Calculated properties

WTeO<sub>6</sub> in R-3, rhombohedral by DFT-HSE06 -> calculated energy band gap 3.45 eV
Ni3Ga7 in Im-3m by r2SCAN+rVV10 -> formation enthalpy -0.32 eV per atom
AcAlN2 in P21/c, (100) surface by r2SCAN+rVV10 -> E<sub>surf</sub> 1.22 J m-2
ZnPt<sub>2</sub>Ba<sub>2</sub> in Immm, orthorhombic by DFT-PBE -> density 9.16 g/cm³, energy above the convex hull of competing phases 26 meV/atom, cohesive energy 3.86 eV per atom, total DOS at the Fermi energy 0.65 per eV per atom
HfO2: monoclinic HfO2 with 1 Cu, 1 F and 1 H added, and 1 O removed, in charge state +1, structure 0a8687 by our DFT code (PBEsol) -> energy relative to the initial configuration -1.29 eV
SnNa<sub>2</sub>Te<sub>2</sub> in Pnma, orthorhombic by r2SCAN+rVV10 -> formation enthalpy -0.72 eV per atom
HCC–Si–S–Si–Cl dimers at −1% strain by VASP (PBE, initial state) -> right-atom Si 2p BE shift 0.73 eV
CsOs2P2 in I4/mmm by r2SCAN+rVV10 -> formation enthalpy -0.45 eV per atom
Hf<sub>2</sub>Ge<sub>3</sub>Sb in Cmcm, orthorhombic by DFT-r2SCAN -> formation enthalpy -0.51 eV per atom
Pd<sub>2</sub>LaGe in Pnma, orthorhombic by r2SCAN+rVV10 -> formation enthalpy -0.92 eV per atom
europium hydride bromide in P4/nmm, tetragonal by DFT-r2SCAN -> magnetic moment per atom 2.33 μ_B/atom
K<sub>5</sub>Li<sub>15</sub>Si<sub>5</sub>O<sub>21</sub> in P1, triclinic by DFT-r2SCAN -> calculated energy band gap 4.28 eV
CeNH in R-3m, (0001) surface by r2SCAN+rVV10 -> E<sub>surf</sub> 0.65 J m-2
NaAlSi3 in P3m1, (0001) surface by r2SCAN+rVV10 -> E<sub>surf</sub> 0.57 J m-2
K2SnO3 in Pnma, (011) surface by DFT-r2SCAN -> E<sub>surf</sub> 0.44 J m-2
AgSrBaGe<sub>2</sub> in Cmcm, orthorhombic by DFT-PBE -> density 5.40 g/cm³, energy above the convex hull of competing phases 43 meV/atom, cohesive energy 3.18 eV per atom, total DOS at the Fermi energy 0.41 per eV per atom
Os<sub>2</sub>USi<sub>2</sub> in I4/mmm, tetragonal by DFT-r2SCAN -> maximum on-site magnetic moment 2.14 Bohr magnetons, J<sub>s</sub> 0.00 T, abs((N_↑ − N_↓)/(N_↑ + N_↓)) at E<sub>F</sub> 0.0 %, energetic preference for ferromagnetism over the lowest-lying alternative ordering -5 meV per magnetic atom
NiLaGe<sub>2</sub> (131) surface in Cmcm, orthorhombic, no spin by DFT-r2SCAN -> work function φ 3.65 eV
lanthanum hexaboride in Pm-3m, cubic by DFT-r2SCAN -> density 4.72 g/cm³, energy above the convex hull of competing phases -183 meV/atom, cohesive energy 6.50 eV per atom, total DOS at the Fermi energy 0.11 per eV per atom [experimental value: density = 4.76 g/cm³ (cubic, 298 K), cohesive energy = 6.249 eV per atom (atomisation enthalpy at 298 K, laser-induced fluorescence)]
LaAlH6 in R-3m by DFT-r2SCAN -> formation enthalpy -0.43 eV per atom
Zn<sub>2</sub>AuRh in P4/mmm, tetragonal by DFT-r2SCAN -> cell volume per atom 14.4 Å³/atom
Au<sub>2</sub>RbGe<sub>2</sub> (001) surface in Cmcm, orthorhombic by DFT-PBE -> E<sub>surf</sub> 0.24 J m-2
Pd<sub>5</sub>Zr<sub>3</sub> in P4/nmm, tetragonal by DFT-r2SCAN -> cell volume per atom 17.6 Å³/atom
Sn in Si(001) in the presence of H (Δμ = −0.06 eV) by our DFT code (LDA) -> surface energy γ 0.285 J m-2, distance in μ from phase coexistence 0.029 eV, energy change on segregation -0.158 eV